DFT results

formula, space group, case, functional, remark, result, measured
sinoite (Si₂ON₂), -, La replacing Si, G0W0@r²SCAN + r²SCAN relaxation energies, less sure for a partly filled d or f shell; an unsure finite-size correction; a charge may not be stable; the host's gap may be too narrow; not converged with the cell's size; not checked against measurements, transition level above valence band (-2/-3) 6.82 eV, -
nitrogen substituting for oxygen in amorphous indium gallium oxide with In:Ga = 3:1, -, at an O site with original bond lengths of 1.84 and 1.88 Å (Ga–O) and 2.18 Å (In–O), DFT-r2SCAN, "a learned potential made the glass; not checked against measurements, and a related check on crystals missed; one site in one model", transition level above valence band (+1/-1) 0.96 eV, -
t-ZrO₂, -, Ni replacing Zr, G0W0@r²SCAN + r²SCAN relaxation energies, less sure for a partly filled d or f shell; the host's gap may be too narrow; not converged with the cell's size; not checked against measurements, transition level above valence band (-3/-4) 5.39 eV, -
Al interstitial in a-Si₄O₅N₂, -, "energetically preferred site of each cell, arithmetic mean over cells", r²SCAN+rVV10 on r²SCAN geometries, not checked against measurements; a learned potential made the glass; charge or spin leaves the guest in some cells, transition level above valence band (+3/+2) 0.06 eV; transition level above valence band (+2/+1) 0.14 eV; transition level above valence band (+1/0) 2.39 eV, -
β-Si₃N₄, -, Re replacing Si, G0W0@r²SCAN + r²SCAN relaxation energies, "spin-orbit coupling matters here, and is left out; less sure for a partly filled d or f shell; an unsure finite-size correction; the host's gap may be too narrow; not converged with the cell's size; not checked against measurements", transition level above valence band (-1/-3) 4.84 eV; transition level above valence band (-3/-4) 5.27 eV, -
an adatom of H on free-standing monolayer 2H-WSe2, -, -, r²SCAN+rVV10 + spin-orbit coupling, the same atoms are lower as another defect; such values missed their lab check, transition level above valence band (+1/0) 0.47 eV; transition level below conduction band (+1/0) 0.94 eV; transition level relative to the vacuum level (+1/0) -4.62 eV; transition level above valence band (0/-1) 1.26 eV; transition level below conduction band (0/-1) 0.15 eV; transition level relative to the vacuum level (0/-1) -3.83 eV, -
O on S's site in free-standing monolayer GaS, -, -, r²SCAN+rVV10 + spin-orbit coupling, such values missed their lab check, transition level above valence band (0/-1) 3.04 eV; transition level below conduction band (0/-1) -0.24 eV; transition level relative to the vacuum level (0/-1) -3.45 eV, -
diamond cubic Si, Fd-3m, "Mo on Si's site, in its lowest form at each charge", DD-r²SCAN, -, transition level above valence band (0/-1) 1.08 eV; pressure coefficient of the transition level's height above the valence band (0/-1) -12 meV/GPa; pressure coefficient of the transition level's depth below the conduction band (0/-1) -5 meV/GPa, "Si (Fd-3m): defect level above the valence band 0.3 eV (for Mo, acceptor)"
sapphire (Al₂O₃), -, Si replacing O, G0W0@r²SCAN + r²SCAN relaxation energies, the host's gap may be too narrow; not converged with the cell's size; not checked against measurements, transition level above valence band (+1/0) 5.62 eV; transition level above valence band (0/-1) 6.44 eV; transition level above valence band (-1/-2) 7.45 eV, -
Ge, -, "substitutional Mg atom, lowest formation energy configuration for each q", DFT-r2SCAN, -, transition level above valence band (-1/-2) 0.09 eV; pressure coefficient of the transition level's height above the valence band (-1/-2) 6 meV/GPa; pressure coefficient of the transition level's depth below the conduction band (-1/-2) 40 meV/GPa, "Ge (Fd-3m): defect level above the valence band 35.85 meV (for Mg, neutral double acceptor, optical absorption and/or photoconductivity)"
C, "Fd3̄m, No. 227", P interstitial defect, G0W0@r²SCAN + r²SCAN relaxation energies, a lower state may be missing; the host's gap may be too narrow; not converged with the cell's size; not checked against measurements, transition level above valence band (+1/0) 1.90 eV; transition level above valence band (0/-1) 4.44 eV, -
monoclinic HfO2, P21/c, Ir on Hf's site, DFT-HSE06, "spin-orbit coupling matters here, and is left out; less sure for a partly filled d or f shell; the host's gap may be too narrow", transition level above valence band (+2/+1) 0.83 eV; transition level below conduction band (+2/+1) 4.85 eV; transition level above valence band (+1/0) 1.64 eV; transition level below conduction band (+1/0) 4.04 eV; transition level above valence band (0/-1) 2.60 eV; transition level below conduction band (0/-1) 3.09 eV, -
Cl substituting for S beside an empty S site in the other S sublayer of an unsupported 2H-MoS₂ monolayer, -, -, dielectric-dependent range-separated hybrid r²SCAN, such values missed their lab check, transition level above valence band (+1/0) 1.07 eV; transition level below conduction band (+1/0) 1.68 eV; transition level relative to the vacuum level (+1/0) -5.59 eV; transition level above valence band (0/-1) 2.13 eV; transition level below conduction band (0/-1) 0.62 eV; transition level relative to the vacuum level (0/-1) -4.52 eV, -
InGaZnO₄, "P2/m, No. 10", "O vacancy paired with N replacing O, cation-ordered cell, pair of O sites: 2 Ga + 2 Zn neighbours, average bond length 1.99 Å, and 2 Ga + 2 Zn neighbours, average bond length 1.99 Å, M = 1 μB at charge +2, M = 0 μB at charge +1, metastable structure in charge state +2", HISS, the pair isn't bound at some charges; this method missed its lab check, transition level above valence band (+2/+1) 1.16 eV; transition level below conduction band (+2/+1) 2.88 eV, -
anosovite-type Ta₃N₅, -, Ni interstitial defect, DFT-HSE06, a lower state may be missing; less sure for a partly filled d or f shell; this method missed its lab check, transition level above valence band (+2/+1) 1.19 eV; transition level below conduction band (+2/+1) 1.08 eV, -
Cu interstitial in a-GeSe₂, -, "energetically preferred site of each cell, arithmetic mean over cells", r²SCAN+rVV10 on r²SCAN geometries, "not checked against measurements; a learned potential made the glass; the guest binds to a flaw of the glass in some cells; a charge between them is left out, as it didn't stay on the guest", transition level above valence band (+1/-1) 0.58 eV, -
an adatom of O on free-standing monolayer GeS (puckered), -, -, dielectric-dependent range-separated hybrid r²SCAN, the same atoms are lower as another defect; one charge is never the lowest in HSE06 (negative U); such values missed their lab check, transition level above valence band (0/-1) 2.83 eV; transition level below conduction band (0/-1) 0.63 eV; transition level relative to the vacuum level (0/-1) -3.31 eV, -
free-standing 2H-MoSe₂ monolayer with an adsorbed K atom, -, -, dielectric-dependent range-separated hybrid r²SCAN, depends on the cell's size; such values missed their lab check, transition level above valence band (+1/0) 1.78 eV; transition level below conduction band (+1/0) 0.66 eV; transition level relative to the vacuum level (+1/0) -4.21 eV, -
ferroelectric LiTaO₃, -, W replacing Ta, G0W0@r²SCAN + r²SCAN relaxation energies, "spin-orbit coupling matters here, and is left out; less sure for a partly filled d or f shell; the host's gap is unsure; not converged with the cell's size; not checked against measurements", transition level above valence band (+1/0) 4.40 eV, -
ordered In₀.₇₅Al₀.₂₅As, "P4̄3m, No. 215", "C replacing Al, ordered phase of the alloy", G0W0@r²SCAN + r²SCAN+rVV10 relaxation energies, "spin-orbit coupling matters here, and is left out; not converged with the cell's size; not checked against measurements", transition level above valence band (+1/0) 1.15 eV, -
Cl substituting for Te in free-standing monolayer 2H-WTe₂, -, -, r²SCAN+rVV10, depends on the cell's size; a carrier spreads over the cell; such values missed their lab check, transition level above valence band (+1/0) 0.82 eV; transition level below conduction band (+1/0) 0.35 eV; transition level relative to the vacuum level (+1/0) -4.05 eV; transition level above valence band (0/-1) 1.06 eV; transition level below conduction band (0/-1) 0.12 eV; transition level relative to the vacuum level (0/-1) -3.82 eV, -
A-type La₂O₃, -, Bi replacing La, r²SCAN with HSE06 band edges, "spin-orbit coupling matters here, and is left out; r2SCAN misplaces the host's 4f levels; the host's gap may be too narrow", transition level above valence band (0/-2) 4.06 eV; transition level below conduction band (0/-2) 1.22 eV, -
cubic BAs, F-43m, Ge on As's site, r²SCAN with HSE06 band edges + a hydrogenic model with r²SCAN's band mass, this method missed its lab check, transition level above valence band (0/-1) 0.07 eV; transition level below conduction band (0/-1) 1.76 eV, -
h-BN, P63/mmc, interstitial Cl, DD-RSH-CAM, a lower state may be missing; this method missed its lab check, transition level above valence band (+1/0) 1.94 eV; transition level below conduction band (+1/0) 4.79 eV; transition level above valence band (0/-1) 2.51 eV; transition level below conduction band (0/-1) 4.22 eV, -